DFT results

Compound & Space group & System & Method & Remark & Substitution energy [eV] \\
\hline
K2P3 & Fddd & Sr-for-K substitution (8-fold site), 1 out of 16 & HSE06 & doubtful: it includes the strain energy of another functional's geometry & 0.15 \\